Calculated properties

- Y at the Σ11 (113)[1-10] symmetric tilt grain boundary in fcc Cu, substituting for Cu 2.2 Å from the boundary plane, one solute atom per 0.85 nm²: DFT-r2SCAN (remark: this method missed its lab check) E_seg vs. substitutional solute in bulk Cu (E_seg < 0: segregation favored) -0.16 eV
- HF-modified H:Si₀.₅Ge₀.₅(100)-(2×1) (3.3 added HF/nm², originally one H per dimer atom), recoil ejection of F from the surface, kick along the outward normal to the F atom, which has 1 F-Si bond to the surface and is outermost, 1.22 nm² cell at 0 K: RPBE on r2SCAN geometries (remark: not checked against measurements) vertical dissociation energy for removing a neutral fluorine atom at fixed geometry 6.38 eV
- amorphous HfO₂ with 6.7 F atoms/nm², Cl atom (bonded to Ta, and to Hf of the surface; one of 2 alike) of intact adsorbed TaCl5, coverage 0.84 per nm²: PBEsol ΔSCF on r2SCAN+rVV10 geometries (remark: its lab check passed, but had no case like this; one small patch, and a learned potential made the glass; the surface is metastable, as it has a lower form) Cl 2p3/2 binding energy (referenced to the vacuum level of the adsorbate-free surface, calibrated to one measured line) 205.26 eV
- bond cleavage in SiH₃CH₃* giving SiH₂CH₃* + H* on Si-terminated C54-TiSi₂(111) after preadsorption of 17.6 Ti atoms nm⁻², 1.36 nm² cell: optB88-vdW//rev-vdW-DF2 (remark: the same calculation in rev-vdW-DF2 missed its lab check on clean surfaces' barriers; the program warned about an electronic state; it binds differently on the clean surface; the clean surface's value is doubtful) ΔEa,app (covered − clean), with gas-phase reference states -1.75 eV
- the gas-phase dissociative ionization e⁻ + La(OH)(OEt)2 → La(OEt)2⁺ + OH + 2 e⁻: CCSD(T)//ωB97X-D3(BJ) (remark: not checked against measurements) Eth (thermochemical, 0 K) 9.88 eV
- interstitial oxygen near the interface between amorphous HfO₂ and the underlying amorphous Al₂O₃, 3.2 Å into the amorphous HfO2 from interface 2, bonded to 1 Al + 1 Hf + 1 O at charge +2, bonded to 1 Al + 2 Hf at charge -2: HISS (remark: one site in one model; a metastable level in HSE06; the same calculation in HSE06 missed its lab check) E(0/-1) − EV, with EV of amorphous HfO₂ 2.91 eV
- gas-phase reaction HfCpCl3 → HfCpCl2 + Cl: a collision-limit estimate on ωB97M-V//PBE0-D3(BJ) with Lindemann falloff (remark: not checked against measurements) upper bound on the rate constant as log10(k/s⁻¹), 300 °C, 100 Pa N₂ -28.1
- non-crystalline In–Ga–Zn oxide with [In]:[Ga]:[Zn] = 4:2:3, metal with a share of the trapped electrons at an O vacancy holding one H (charge -1; with two electrons trapped on metals): DFT-r2SCAN (remark: such values missed their lab check, which had only other elements; a learned potential made the glass; most sites may ionize in a larger cell; some sites include a lasting rearrangement of the glass; most sites are probably less stable than at charge +1) 10-site mean of the magnitude of C_Q = eQV_zz/h for In-115 bound to 4 O 232 MHz, 5-site mean of the magnitude of C_Q = eQV_zz/h for In-115 bound to 5 O 210 MHz
- F-terminated bixbyite In₂O₃(111) (3.4 F nm⁻²), reaction In* + 3 F* + 3 SiI4(g) → In vacancy + InI3(g) + 3 SiFI3(g) at a top In atom (originally bonded to 3 O and 3 F), 1.78 nm² cell: HSE06-D3(BJ)//r2SCAN+rVV10 (remark: r2SCAN+rVV10 missed its lab check on which materials etch) overall reaction energy per atom removed 1.78 eV
- Ge-doped InAlP₂ (P-4m2, 1.4×10²¹ cm⁻³, 12.5% of Al sites substituted), ordered alloy, periodic array of neutral dopants, at the undoped r2SCAN lattice, no spin-orbit coupling: TASK on r2SCAN geometries (remark: not checked against measurements) conduction-band velocity normalised to the undoped value, after correction for supercell folding, at the energy to which one electron per dopant would fill the band 0.94, Bloch spectral weight of the unfolded CB where EF would lie if each dopant donated one electron 94 %, Ge character of the conduction band at the Fermi level corresponding to one electron per dopant 10 %, pre-doping CB weight on the replaced atom at EF for 1 e⁻ per dopant 2.3 %
- half-monolayer (2×1) phase of O in triply coordinated sites on Mo(110), O atom (in C13H17HfO; bonded to C and Hf, and to Mo of the surface) of reacted Hf(MeCp)2Me(OMe) (split into C13H17HfO (on Mo and O) and CH3 (on Mo)), coverage 0.55 per nm²: RPBE ΔSCF on r2SCAN+rVV10 geometries (remark: its lab check passed, but had no case like this; other products may be lower) BE(O 1s) relative to the Fermi edge with single-line experimental calibration 531.53 eV
- initially bare Al(110), then modified (added Br: 4.4 per nm²), recoil ejection of AlBr from the surface, kick along the outward normal to the group AlBr as a whole, which has 7 Al-Al bonds to the surface and whose Al lies 2.31 Å below the highest atom, 0.90 nm² cell at 0 K, one trajectory after a recoil of 3.15 eV: r2SCAN molecular dynamics potential energy gained by the system at time 280.33 fs 2.54 eV, potential energy gained by the system at time 381.62 fs 2.66 eV
- clean Si(111)-(2×2) with adatoms, reaction GeH3C4H9(g) → GeH2C4H9* + H* (dissociative adsorption; GeH2C4H9 goes to the Si adatom and H to the Si rest atom) at an adatom and the nearest rest atom (bare Si and bare Si), 1.54 nm² cell: RPBE//r2SCAN+rVV10 (remark: r2SCAN+rVV10 missed its lab check on barriers; a barrierless path may exist; a lower path may exist) barrier height referenced to the adsorbed state 0.79 eV, energy of the transition state above the separated reactants 1.05 eV, reverse barrier height Eb,rev 2.41 eV, energetic span δE, max(Ej − Ei) with state j after state i 1.05 eV
- breaking of the Si-O bond in a cluster model of SiO₂, Si(OH)F₂-OSiH₃, on reaction with HF in the aqueous phase, 1 further explicit water, etchant at 1 mol/L, associative path: ωB97M-V/SMD//B3LYP-D4 (remark: this method missed its lab check; the change with temperature is unreliable) free energy of activation ΔG_act (80 °C, max. rise from reactants or any prior minimum) 59.7 kJ mol⁻¹, log10(k_Eyring/s⁻¹) per bond at 80 °C with 1 mol/L etchant 4.0
- amorphous HfSiO4, reaction Hf-O + CH3OH → Hf-OCH3 + H-O of one molecule with one Hf-O bond, at one 1.87 Å bond picked for a low product, with the attacked Hf bonded to 6 O, and the leaving O to 2 Hf at an angle of 149° to the bond, with the molecule beside it, before it reacts: r2SCAN+rVV10 (remark: a learned potential made the glass; other bonds change too) q_Bader(attacked Hf) 2.64 e, Bader charge on the leaving O atom -1.24 e, Bader charge on the O atom of the molecule -1.23 e, q_Bader(transferred H) 0.65 e
- ζ-Nb₂O₅, vanadium-on-Nb substitution: DFT-r2SCAN (remark: this charge state isn't settled) net atomic charge of V from Bader analysis, defect charge state +4 2.31 e, net atomic charge of V from Bader analysis, defect charge state +2 2.33 e
- perovskite compound KNbO₃, (110) film at +2% biaxial strain, space group P1, pseudocubic axes a ≤ b: DFT-PBEsol (remark: not checked against measurements; functionals give different space groups; one mode may be slightly unstable) mean polar off-centring of niobium along the a axis 0.099 Å, average b-axis polar displacement of niobium atoms 0.113 Å, mean Nb polar displacement ⟨uc⟩ 0.157 Å
- polar Pca2₁ Hf₀.₅Zr₀.₅O₂ with cation-site fractions of 3.12% Ba and 6.25% Ta, stress-free, one quasi-random Zr15Hf14Ta2BaO64 cell, uniform polarization reversal with the polar and spacer layers swapping roles: r2SCAN+rVV10 (remark: this method missed its lab check; real films switch at far lower fields) intrinsic Ec from the steepest slope of the path (forward) 12.5 MV/cm, intrinsic coercive field for backward switching, from the steepest slope of the energy path 12.2 MV/cm
- Cl diffusion along the Σ3 (112)[1-10] symmetric tilt grain boundary in bcc W: DFT-r2SCAN (remark: this method missed its lab check; metastable, as the host can rebuild around the defect) Q along [1-10] (formation + migration) 3.42 eV, Q along [11-1] (formation + migration) 3.33 eV
- fluorinated wurtzite ZnO(0001), with 5.6 bridging F per nm², recoil ejection of ZnF from the surface, kick along the outward normal to the group ZnF as a whole with ligands that it shared with its neighbours, which has 3 Zn-O, 1 Zn-F and 2 F-Zn bonds to the surface and whose Zn lies 1.10 Å below the highest atom, 1.08 nm² cell at 0 K, one trajectory after a recoil of 6.233 eV, the departing fragment being the kicked atoms with any ligands that hung on them, less any that have broken away: r2SCAN molecular dynamics (remark: may be off, as the trajectory didn't conserve energy well) perpendicular kinetic energy of the ejecting fragment, t = 14.95 fs 5.18 eV, perpendicular kinetic energy of the ejecting fragment, t = 31.02 fs 3.43 eV, perpendicular kinetic energy of the ejecting fragment, t = 51.93 fs 2.02 eV, perpendicular kinetic energy of the ejecting fragment, t = 75.93 fs 1.18 eV, perpendicular kinetic energy of the ejecting fragment, t = 111.93 fs 0.72 eV, perpendicular kinetic energy of the ejecting fragment, t = 150.93 fs 0.47 eV
- hexagonal Pd₂Si in P-62m, Ru dissolved, rich limits set by the pure elements or spontaneous vacancies, ignoring other compounds: DFT-r2SCAN (remark: this method missed its lab check) activation energy for Pd-vacancy-mediated diffusion at equilibrium under Pd-rich conditions, referenced to the most stable site 2.88 eV, Q (V_Pd mechanism, equilibrium, Si-rich, from the most stable site) 1.84 eV
- non-polar orthorhombic (Pbcn) HfO2 with Al on 3.12% of the cation sites, Y on 3.12% of the cation sites and compensating vacancies on 1.56% of the O sites, stress-free, one quasi-random Hf30AlYO63 cell: HSE06 on r2SCAN+rVV10 geometries (remark: not checked against measurements) highest occupied energy level vs. that of the polar Pca2_1 polymorph, aligned on the anions -0.32 eV, conduction-band offset relative to the polar Pca21 phase (anion-aligned) 0.03 eV
- amorphous SiO2 with 4.1 OH per nm², etch step (*O)3Si(OH) + HF(g) + NH3(g) → (*O)2SiF(OH) + *OH + NH3(g) (HF breaking the Si-O back bond, with NH3 as the proton's relay), at a site where one Si atom starts bonded to O at 1.59, O at 1.61, O at 1.64, O at 1.65 Å, 1.45 nm² cell: HSE06-D3(BJ)//r2SCAN+rVV10 (remark: not checked against measurements; a proton is already shared or passed in the adsorbed state; one patch of a glass that a learned potential made; one site of one small amorphous model; the surface is metastable, as it has a lower form) E_coads of both molecules before reaction (negative if bound) -1.76 eV
- non-crystalline In–Ga–Zn oxide with [In]:[Ga]:[Zn] = 4:1:1, O atom (bonded to 2 In and 1 Ga at 1.85 to 2.19 Å), defect-free, quenched sample 6: HSE06 on r2SCAN geometries (remark: such values missed their lab check; a learned potential made the glass) ¹⁷O quadrupole coupling constant (C_Q) 3.87 MHz
- cubic TiN in Fm-3m, vacancy-mediated migration of Os, on N's site, paired with a vacancy of N: RPBE on r2SCAN geometries (remark: the same calculation in r2SCAN missed its lab check) Ea for diffusion at constant cv 2.02 eV
- gaseous SiHEt2, name: diethylhydridosilicon: binary-encounter-Bethe (BEB) theory on G0W0 levels//ωB97X-D3(BJ) (remark: this method missed its lab check) total electron ionization (EI) cross-section maximum 16.4 Å²
- Al(C₂H₅)₃ adsorbed on the Al/Ni-terminated (110) surface of NiAl at an acetylacetonate precoverage of 1.2 nm⁻², 1.64 nm² cell, acac: acetylacetonate: optB88-vdW//rev-vdW-DF2 (remark: the same calculation in rev-vdW-DF2 missed its lab check on clean surfaces) adsorption energy (negative values indicate binding) -1.41 eV
- cubic OsAl in Pm-3m, unsupported Ø 1.47 nm nanowire with [100] axial orientation, made, 38 atoms per repeat, as Al19Os19: DFT-r2SCAN (remark: magnetic here, unlike the bulk, perhaps spuriously; functionals differ widely on its moments) largest atomic moment, m_max 0.62 Bohr magnetons, minimum local magnetic moment (negative if antiparallel to the largest) -0.26 Bohr magnetons, sum of local magnetic moments per 38-atom cell 1.72 Bohr magnetons
- rutile SnO2 in P42/mnm, Ni on Sn's site, net spin 0 μB at charge 0 and 1 μB at charge -1, in a metastable form at charge -1: DFT-HSE06 (0/−1) charge transition level above the VBM 1.31 eV, (0/−1) charge transition level below the CBM 1.55 eV
- 2H-MoS2 (P63/mmc) with Ti on 12.5% of the Mo sites (2.3×10²¹ cm⁻³), bulk layered crystal, periodic array of neutral dopants, at the undoped r2SCAN+rVV10 lattice: r2SCAN on r2SCAN+rVV10 geometries (remark: the same calculation in HSE06 missed its lab check) Δm*_opt/m*_opt due to SOC (undoped host, rigid bands, same p) 3 %
- vanadium-doped R3m InGaZnO₄ with a dopant concentration of 1.4×10²¹ cm⁻³ (11.1% of the zinc sites), crystal with Ga and Zn in separate layers, periodic array of neutral dopants, at the undoped r2SCAN lattice, no spin-orbit coupling: TASK on r2SCAN geometries (remark: not checked against measurements) mean energy of the minority-spin V d level in the conduction band above the valence band edge 6.01 eV, onset of the minority-spin V d-derived conduction-band states above the VBM 5.80 eV, upper edge of the minority-spin V d resonance in the conduction band relative to the VBM 6.31 eV, fractional occupation of the conduction-band V d level in the minority spin channel 0.0 %, share on V of the minority-spin V d level in the conduction band 66 %
- V_N near the Si₃N₄/GaN interface on the polar faces of GaN, 1.4 Å into the GaN from interface 1, the Ga face, (0001), of GaN against Si3N4: TASK (remark: one site in one model; a lower state of another sort isn't counted; the same calculation in HSE06 missed its lab check) 0/-1 trap level above the GaN valence band edge 2.79 eV